Computed values

α-quartz SiO2 in P3221, B on Si's site next to C on O's site, charge 0, spin 1/2, about C1 symmetry, nucleus: O with 1 B at 1.36 Å and 1 Si at 1.62 Å, 2.55 Å from the atom with the most spin | DFT-HSE06 | ¹⁷O A-tensor eigenvalue of smallest magnitude: -4.91 MHz | intermediate-magnitude principal value of the ¹⁷O hyperfine tensor: -5.22 MHz | ¹⁷O HFC principal value A_ii (greatest in magnitude): -15.4 MHz | core-polarization contribution to the ¹⁷O isotropic hyperfine coupling constant: 2.50 MHz
monoclinic hafnium(IV) oxide, Si-O pair (Si_Hf–O_i), charge -1, spin 1/2, about C1 symmetry, nucleus: O with 3 Hf at 2.09 to 2.15 Å, 4.45 Å from the atom with the most spin | DFT-HSE06 (remark: this charge is never the stable one) | ¹⁷O A-tensor eigenvalue of smallest magnitude: -4.63 MHz | intermediate-magnitude principal value of the ¹⁷O hyperfine tensor: -4.69 MHz | ¹⁷O HFC principal value A_ii (greatest in magnitude): -12.5 MHz | core-polarization contribution to the ¹⁷O isotropic hyperfine coupling constant: 1.92 MHz